Within HSEsol, CsClF6 (R-3m) is found to have a computed VBM–CBM gap of 4.30 eV.